Calculated properties

amorphous InGaZnO4 quenched at 270 K/ps, metal atom (of those within 4 Å) whose 1s level changes most at interstitial H (charge +1) / HSE06 on r2SCAN geometries (remark: such values missed their lab check; a learned potential made the glass; some sites include a lasting rearrangement of the glass) / site-averaged magnitude of the ⁷¹Ga NMR quadrupolar coupling C_Q (12 such Ga sites): 18.4 MHz / absolute ⁷¹Ga C_Q (lowest of 12 sites where that metal is Ga): 7.1 MHz / ⁷¹Ga nuclear quadrupole coupling constant C_Q (largest absolute value, 12 sites with Ga in that position): 29.3 MHz / 1σ site-to-site scatter of the unsigned ⁷¹Ga quadrupole coupling C_Q (e²qQ/h) for 12 sites where the atom in question is Ga: 6.6 MHz / size of the quadrupole coupling C_Q of ⁷¹Ga (mean over the 9 sites where it's bonded to 4 O): 17.6 MHz / size of the quadrupole coupling C_Q of ⁷¹Ga (mean over the 3 sites where it's bonded to 5 O): 20.9 MHz